{"compound": "Si(100)-(2×1), with one H on each dimer atom", "system": "etch step (*Si)2(*SiH)SiH + H2O(g) → (*Si)(*SiH)SiH(OH) + *SiH (H2O breaking the Si-Si back bond), 1.18 nm² cell", "method": "RPBE//r2SCAN+rVV10", "remark": "not checked against measurements", "adsorption energy E_ads prior to reaction, with negative values for exothermic adsorption [eV]": 0.11, "reaction energy from the separated reactants to the product [eV]": 0.40}
{"compound": "amorphous SiO2 with a surface F coverage of 4.1 nm⁻²", "system": "etch step (*O)SiF3 + CF4(g) → *OCF3 + SiF4(g) (CF4 breaking the last Si-O back bond; once the site has reacted with 1 HF), at the Si that starts bonded to F at 1.56, F at 1.57, F at 1.57 and O at 1.61 Å, whose 1.61 Å bond breaks, 1.45 nm² cell", "method": "HSE06-D3(BJ)//r2SCAN+rVV10", "remark": "not checked against measurements; one patch of a glass that a learned potential made; one site of one small amorphous model; the surface is metastable, as it has a lower form", "adsorption energy ΔE_ads of the unreacted species (more negative = more strongly bound) [eV]": -0.11, "reaction energy from separated reactants to separated products [eV]": 0.13, "final-state energy relative to the separated reactants (products still adsorbed) [eV]": -0.17, "desorption energy E_des of the volatile product [eV]": 0.30}